Computed values

r²SCAN+rVV10 gives the (100) facet of Nb₅GaSn₂ (I4/mcm, No. 140) a specific surface energy of 2.29 J/m^2.
r2SCAN predicts that the (221) surface of LiPd2Sn (Fm-3m) has a specific surface energy of 1.02 J/m^2.
r2SCAN predicts that the (01-12) facet of AgAu₃₁S₁₆ (R-3m, No. 166) (remark: perhaps lowered by a distortion) has a specific surface energy of 0.49 J/m^2.
r2SCAN predicts that the (032) facet of Cu₂ZnSiS₄ (Pc, No. 7) (remark: may be polar) has a specific surface energy of 0.48 J/m^2.